DFT results

slab model of the orthorhombic Pca21 HfO2 (101) surface (free-standing, 6 cation layers), P_s along c, 1×2 surface mesh, O²⁻ added to and removed from the positive and negative faces respectively, 1 each per 73 Å² cell | r²SCAN+rVV10 (remark: not checked against measurements) | (d_1,2 − d_bulk)/d_bulk for cation planes numbered from the +P face -12.2 % | (d_2,3 − d_bulk)/d_bulk for cation planes numbered from the +P face 4.8 % | (d_3,4 − d_bulk)/d_bulk for cation planes numbered from the +P face -2.4 % | (d_4,5 − d_bulk)/d_bulk for cation planes numbered from the +P face 1.7 % | (d_5,6 − d_bulk)/d_bulk for cation planes numbered from the +P face -7.0 %